Computed values

r²SCAN gives MgPd4Cu3 [P4/mmm, No. 123] an average partial charge on magnesium by Bader partitioning of 1.60 e, an average partial charge on palladium by Bader partitioning of -0.54 e and an average partial charge on copper by Bader partitioning of 0.18 e.
r²SCAN+U predicts that MgZn2Mn3O8 [P1, No. 1] has an average partial charge on magnesium by Bader partitioning of 1.75 e, an average partial charge on zinc by Bader partitioning of 1.33 e, an average partial charge on manganese by Bader partitioning of 1.87 e and an average partial charge on oxygen by Bader partitioning of -1.25 e.
r²SCAN predicts that BaSr2Ag9 [R-3m, No. 166] has an average partial charge on barium by Bader partitioning of 1.27 e, an average partial charge on strontium by Bader partitioning of 1.32 e and an average partial charge on silver by Bader partitioning of -0.43 e.
r²SCAN+U+rVV10 gives scacchite (manganese(II) chloride) an average partial charge on manganese by Bader partitioning of 1.45 e and an average partial charge on chlorine by Bader partitioning of -0.73 e.
r²SCAN+rVV10 predicts that Sb3SBr7 [Cm] has an average partial charge on antimony by Bader partitioning of 1.38 e, an average partial charge on sulfur by Bader partitioning of -0.80 e and an average partial charge on bromine by Bader partitioning of -0.48 e.
r²SCAN+rVV10 predicts that C10H10CdI2N10 [P-1, No. 2] has an average partial charge on cadmium by Bader partitioning of 1.00 e, an average partial charge on carbon by Bader partitioning of 0.87 e, an average partial charge on nitrogen by Bader partitioning of -1.13 e, an average partial charge on hydrogen by Bader partitioning of 0.27 e and an average partial charge on iodine by Bader partitioning of -0.55 e.
r²SCAN gives CaCoGa4 [Pmma, No. 51] an average partial charge on calcium by Bader partitioning of 1.34 e, an average partial charge on cobalt by Bader partitioning of -0.68 e and an average partial charge on gallium by Bader partitioning of -0.17 e.
r²SCAN gives V4FeNi15 [P4/mmm, No. 123] an average partial charge on vanadium by Bader partitioning of 1.15 e, an average partial charge on iron by Bader partitioning of 0.55 e and an average partial charge on nickel by Bader partitioning of -0.34 e.
r²SCAN gives BaAlSi [P-6m2, No. 187] an average partial charge on barium by Bader partitioning of 1.16 e, an average partial charge on aluminum by Bader partitioning of 1.13 e and an average partial charge on silicon by Bader partitioning of -2.29 e.
r²SCAN+rVV10 predicts that LiAgGaBr5 [C2/c, No. 15] has an average partial charge on lithium by Bader partitioning of 0.91 e, an average partial charge on silver by Bader partitioning of 0.53 e, an average partial charge on gallium by Bader partitioning of 1.40 e and an average partial charge on bromine by Bader partitioning of -0.57 e.
r²SCAN+rVV10 predicts that Tl2USb2S6 [P-1] has an average partial charge on thallium by Bader partitioning of 0.64 e, an average partial charge on uranium by Bader partitioning of 2.12 e, an average partial charge on antimony by Bader partitioning of 1.26 e and an average partial charge on sulfur by Bader partitioning of -0.98 e.
r²SCAN predicts that Ca2Mg3Zn4 [C2/m, No. 12] has an average partial charge on calcium by Bader partitioning of 1.29 e, an average partial charge on magnesium by Bader partitioning of 1.23 e and an average partial charge on zinc by Bader partitioning of -1.57 e.
r²SCAN predicts that Sr3HfRuO7 [I4mm, No. 107] has an average partial charge on strontium by Bader partitioning of 1.62 e, an average partial charge on hafnium by Bader partitioning of 2.66 e, an average partial charge on ruthenium by Bader partitioning of 1.82 e and an average partial charge on oxygen by Bader partitioning of -1.33 e.
r²SCAN predicts that MnAu6In [P4/mmm, No. 123] has an average partial charge on manganese by Bader partitioning of 1.09 e, an average partial charge on gold by Bader partitioning of -0.33 e and an average partial charge on indium by Bader partitioning of 0.89 e.
r²SCAN+U gives LiCaCu2Cl6 [P-1, No. 2] an average partial charge on lithium by Bader partitioning of 0.92 e, an average partial charge on calcium by Bader partitioning of 1.60 e, an average partial charge on copper by Bader partitioning of 0.85 e and an average partial charge on chlorine by Bader partitioning of -0.70 e.
r²SCAN predicts that BiMgO3 [R3] has an average partial charge on bismuth by Bader partitioning of 2.23 e, an average partial charge on magnesium by Bader partitioning of 1.76 e and an average partial charge on oxygen by Bader partitioning of -1.33 e.